Calculated properties

crystal, symmetry, theory, atomic volume [Å³ per atom]
Ti-Ni-Al compound Ti3Ni12Al, "P-6m2, hexagonal", GGA-PBE, 11.6